Calculated properties

With PBEsol, we obtain for Mg₂Zn₂STe₃ in Cm, #8 a min. internuclear distance of 2.441 Å.

With PBE, we obtain for LiSbSe2 in Cm a min. internuclear distance of 2.541 Å.

Calculations on Pb6S5Se in C2/m with PBE yield a min. internuclear distance of 2.973 Å.

With PBE, we obtain for BaSeS in Cc, #9 a min. internuclear distance of 2.296 Å.

With PBE, we obtain for YSc₂In₂N₅ in C2/m, #12 a min. internuclear distance of 2.235 Å.

With PBE, we obtain for RuRhO4 in P21/c a min. internuclear distance of 1.944 Å.

With PBEsol, we obtain for Mg₅Zn₂O₇ in C2/m, #12 a min. internuclear distance of 2.082 Å.

With PBE, we obtain for ordered Ga₀.₈Al₀.₂As in Cm, #8 a min. internuclear distance of 2.484 Å.

Calculations on Sr2MgB2O6 in C2/m with PBEsol yield a min. internuclear distance of 1.375 Å.

With PBE, we obtain for NbReSi₄ in C2/m, #12 a min. internuclear distance of 2.631 Å.

Calculations on ordered Sc₀.₇₅Al₀.₂₅N in C2/m, #12 with PBEsol yield a min. internuclear distance of 2.120 Å.

Calculations on ordered Al₀.₂₅Ga₀.₇₅N in Cm, #8 with PBE yield a min. internuclear distance of 1.911 Å.

With PBEsol, we obtain for ordered Hf₀.₅Zr₀.₅O₂ in P2₁, #4 a min. internuclear distance of 2.034 Å.

With PBEsol, we obtain for a (110)-oriented surface of zincblende cadmium oxide (slab thickness = 5.4 Å) (remark: doubtful) a min. internuclear distance of 2.064 Å.

With PBE, we obtain for titanium dioxide-B a min. internuclear distance of 1.773 Å.

Calculations on a (100)-oriented surface of ordered HgSe₀.₄Te₀.₆ in C2, #5 (slab thickness = 10.3 Å) with PBE yield a min. internuclear distance of 2.464 Å.